Crystal; Space group; Case; Method; Remark; Result; lab value
SrO2; Cmcm; -; WC; -; calculated band gap 2.6 eV; -
Y3IrZn2; P4/mmm; -; LDA; -; density of states within about 0.2 eV of the Fermi level 0.699 states/eV per atom; -
GaAl₄P₂N₃; No. 5; -; PBEsol; -; "mean electronic relative permittivity 7.551; long-wavelength refractive index (mean over directions) 2.748"; -
Ti₃Ag₄; No. 139; -; AM05; -; "density of states within about 0.2 eV of the Fermi level 0.598 states/eV per atom; spin polarisation near the Fermi level 7.49 %; largest spin moment on one atom 0.472 μB"; -
VFeSb; No. 216; +1.5% [001] uniaxial strain; PBEsol; -; "energy relative to the unstrained cell 2.623 meV/atom; uniaxial stress, positive in tension 3.600 GPa"; -
Cu2CdGeS2Se2; Fmm2; -; PBEsol; -; volume 21 Å³/atom; -
ZnSnF₆; No. 149; -; r²SCAN; doubtful: two programs disagree under PBEsol; hole mass (harmonic mean over directions) 2.947 m_e; -
Hg₂Cu₃S₃Te₂; No. 160; -; LDA; -; volume 22 Å³/atom; -
As2OSeS; P1; -; SevenNet-0+D3(BJ) (machine-learned potential); doubtful: the cell and its end members may not have kept one structure; energy of mixing from As2OS2 and As2OSe2 in the P1 structure 5.183 meV/atom; -
NbS₂; No. 166; -1.5% equibiaxial strain in (0001); r²SCAN; -; "density of states within about 0.2 eV of the Fermi level 0.558 states/eV per atom; mean Fermi velocity 4.653 10⁵ m/s"; -
LaZnSi; No. 109; -; TASK; -; density of states within about 0.2 eV of the Fermi level 0.548 states/eV per atom; -
Ca6Al3GaAs8; P1; -; PBEsol; -; formation energy -0.9 eV/atom; -
Sc3SeS2; Cmcm; -; r²SCAN; -; mean distance from Se to its 6 nearest neighbours 2.722 Å; -
S; No. 154; +1.2% [11̄00]/[112̄0] shear strain; mBJ; -; calculated band gap 3.1 eV; unstrained S (native sulfur, Fddd): band gap 2.6 eV (approximate)
Al₆AsN₅; No. 157; -; r²SCAN+rVV10; -; formation energy -1.3 eV/atom; -
Ca₄CuZn; No. 123; with the lattice vectors of Ca₄AuZn; PBEsol; -; "density of states within about 0.2 eV of the Fermi level 0.957 states/eV per atom; Drude plasma energy (mean over directions) 4.181 eV; Drude plasma energy (in the basal plane) 4.116 eV; Drude plasma energy (along c) 4.309 eV; resistivity times mean free path, ρλ (mean over directions) 14.73 10⁻¹⁶ Ω m²; resistivity times mean free path, ρλ (in the basal plane) 14.61 10⁻¹⁶ Ω m²"; -
Tl₂TeSeO₆F₂; No. 6; -; r²SCAN+D3(BJ); doubtful: the cell and its end members may not have kept one structure; energy of mixing from TlSeO3F and TlTeO3F in the P21/m structure -0.704 meV/atom; -
TiCrRu₄Ir₂; No. 65; -; r²SCAN; -; "density of states within about 0.4 eV of the Fermi level 0.938 states/eV per atom; highest zone-centre vibration of the computed cell 245.3 cm⁻¹"; -
Ba₂Co₃IrCu₂; No. 6; -; HSE06; -; calculated band gap 0.0 eV; -
NaCd₂AlS₄; No. 121; -; vdW-DF3-opt2; -; mean electron effective mass 0.20 m_e; -
IrGe₂; No. 225; -; LDA; -; lowest optical phonon at the zone centre (negative if imaginary) 169.8 cm⁻¹; -
Li5H4F; R-3m; -; PET-MAD-S 1.6 (machine-learned potential); -; lowest optical phonon at the zone centre (negative if imaginary) 139.3 cm⁻¹; -
LaCu₄In; No. 65; -; PET-OMAD-S (machine-learned potential); -; volume 17 Å³/atom; -
In₂AlGaTe₄; No. 8; -; HSE06; -; "density 5.362 g/cm³; mean distance to the nearest neighbour 2.768 Å; lattice constant a 6.901 Å; lattice constant b 12.62 Å; lattice constant c 6.862 Å; β of the conventional cell 119.9 °"; -